First-principles data

Crystal; Space group; System; Method; Remark; Result
Nb1 O8 Ti3; Immm, no. 71; -; SevenNet-l3i5 (machine-learned potential); -; lowest optical phonon frequency at Γ (imaginary shown as negative) 56.32 cm⁻¹
Au1 O4 Y2; I4/mmm, no. 139; -; DFT (PBEsol); -; "density 7.827 g cm⁻³; mean nearest-neighbour distance 2.166 angstrom; cell length a 4.034 angstrom; c-axis lattice parameter 11.44 angstrom; mean bond length between the Y site and its 4 nearest neighbours 2.279 angstrom"
Cl1 Cu3 S3 Te1; R3m, no. 160; -2.4% biaxial strain parallel to (10-10); PW91; -; effective mass of electrons 0.36 mₑ
Al1 Nb1 O6 Pb2; Pmm2, no. 25; -1.5% biaxial strain parallel to (001); DFT-LDA; -; "longest Al bond length in the first coordination shell 2.060 angstrom; out-of-plane strain ε_⊥ for the (001) orientation 1.488 %"
Hf1 S6 Sn2; P-3m1, no. 164; -; HSE06@PBE; -; calculated E_gap 2.09 eV
Li2NiZrO4; C2/m; -2.4% uniaxial strain along [010]; DFT-LDA; -; net magnetization 0.25 Bohr magnetons per atom
Hf1 Nb1 O6 Pb2; P4/mmm, no. 123; -; DFT (PBEsol); -; average DOS within approximately ±0.2 eV of the Fermi level 0.364 states/eV per atom
Ca2 La1 O6 Ru1; R-3, no. 148; -; SevenNet-l3i5 (machine-learned potential); -; lowest optical phonon frequency at Γ (imaginary shown as negative) 121.1 cm⁻¹
Bi1 Ge2 Sb1 Te5; R3m, no. 160; -; DFT-LDA; doubtful: the gap is so narrow that the bands may be inverted; effective mass of electrons 0.17 mₑ
CuPt-ordered Ga2AsSb; -; -; DFT (r2SCAN); -; density of states at the Fermi energy 0.006 states/eV per atom
Ca1 La1 O4 Sc1; I4mm, no. 107; -; SevenNet-l3i5+D3(BJ) (machine-learned potential); without LO-TO splitting; maximum zone-center phonon frequency (no LO-TO splitting) 699 cm⁻¹
Ba2 O9 Sn3 Sr1; Cmmm, no. 65; -; rigid-ion Morse (force field); -; volume 13.8 Å³/atom